Calculated properties

| Formula | Symmetry | System | Functional | Remark | ΔHf [eV/atom] |
|---|---|---|---|---|---|
| CoCu6Al | R-3m | - | hybrid DFT (HSE06) | doubtful: it includes the strain energy of another functional's geometry | -0.05 |
| Cu2ZnTiS4 | Pmn2_1 | - | hybrid DFT (HSE06) | - | -0.88 |
| CoI3 | R-3 | atomically thin sheet, 1L | TM | doubtful: it includes the strain energy of another functional's geometry | -0.40 |
| Ru3Ir | P-6m2 | - | OFR2 | doubtful: it includes the strain energy of another functional's geometry | -0.03 |